interstitially incorporated Hf in amorphous Ru50Ti50, relaxation started from the biggest holes in the network, averaged over sites by RPBE on r2SCAN geometries (remark: not checked against measurements; a learned potential made the glass) → solution energy with respect to elemental bulk Hf -0.34 eV, saddle-point energy of the lowest-barrier hop relative to bulk Hf 0.84 eV